DFT results

TiMnGa2 in Pmmm | LDA | magnetic moment per atom: 0.56 μB/atom
monoclinic ordered In0.5Ga0.5As0.75Sb0.125P0.125 in Pm, no. 6 | PBEsol | heat of formation: -0.19 eV/atom
Zr2Ni in I4/mcm, neutral Zr-on-Ni antisite, 24-atom cell, Ni-rich | LDA | formation energy: 2.83 eV
SnBaS2, (010) film, ~12 Å thick, outermost Ba replaced by Sr | r²SCAN+rVV10 | CBM depth below vacuum: 2.15 eV